First-principles data

PET-OMAD-S+D3(BJ) (machine-learned potential) gives ZnGeN2 [R3m, #160] (-1% axial strain in the [0001] direction) a total energy per atom referenced to zero strain of 1.055 meV/atom and a uniaxial tensile stress (negative in compression) of -2.921 GPa.

CHGNet 0.3.0 (machine-learned potential) gives Nb2Mo5 [Fmmm, #69] (+2% axial strain in the [100] direction) a total energy per atom referenced to zero strain of 2.274 meV/atom and a uniaxial tensile stress (negative in compression) of 2.136 GPa.

DFT-PBE predicts that RhPtPb4 [Cmme, #67] (-1% axial strain in the [100] direction) has a total energy per atom referenced to zero strain of 0.626 meV/atom and a uniaxial tensile stress (negative in compression) of -0.849 GPa.

PET-OMat-S (machine-learned potential) predicts that NaLiI6O16 [P-4, #81] (under biaxial strain of -1.6% in the (100) plane) (remark: doubtful: the cells may differ in a second way, such as a distortion that only some of them made, so their differences needn't come from the stated change) has a total energy per atom referenced to zero strain of -0.336 meV/atom and an average of the two in-plane principal stresses (tension taken as positive) of -0.574 GPa.

SevenNet-l3i5 (machine-learned potential) predicts that MgZnSnO4 [Imma, #74] (under biaxial strain of +2.4% in the (001) plane) has a total energy per atom referenced to zero strain of 5.541 meV/atom and an average of the two in-plane principal stresses (tension taken as positive) of 3.006 GPa.

r2SCAN+rVV10 gives GeSnS3Se [P3m1, #156] (under biaxial strain of -3% in the (0001) plane) a total energy per atom referenced to zero strain of 22.64 meV/atom and an average of the two in-plane principal stresses (tension taken as positive) of -5.665 GPa.

PET-OMat-S (machine-learned potential) predicts that bronze-phase TiO2 (under biaxial strain of +1.6% in the (001) plane) has a total energy per atom referenced to zero strain of 6.284 meV/atom and an average of the two in-plane principal stresses (tension taken as positive) of 5.024 GPa.

PET-OMat-S (machine-learned potential) gives Cu3Te2 [P4mm, #99] (+4.5% biaxial strain parallel to (001), zero out-of-plane strain) a total energy per atom referenced to zero strain of 31.82 meV/atom and an average of the two in-plane principal stresses (tension taken as positive) of 5.113 GPa.

DFT (LDA) predicts that Cd5Hg3Te8 [Pm] (+3% biaxial strain in the (010) plane, other dimensions held) (remark: doubtful) has a total energy per atom referenced to zero strain of 16.98 meV/atom.

DFT-PBEsol predicts that Sn2ZnO3 [C2/m, #12] (+3% biaxial strain parallel to (001), zero out-of-plane strain) has a total energy per atom referenced to zero strain of 12.88 meV/atom and an average of the two in-plane principal stresses (tension taken as positive) of 4.073 GPa.

DFT (LDA) gives WMoS4 [P-6m2] (-1.5% biaxial strain in the (0001) plane) a total energy per atom referenced to zero strain of 7.946 meV/atom and an average of the two in-plane principal stresses (tension taken as positive) of -4.849 GPa.

PET-OMat-S (machine-learned potential) predicts that a two-dimensional structure of SnBiSbTe4 (uniaxial strain of +1% in the sheet plane, transverse to the shortest primitive vector) has a total energy per atom referenced to zero strain of 0.438 meV/atom and a uniaxial stress as force per unit width (positive for tension) of 0.562 N/m.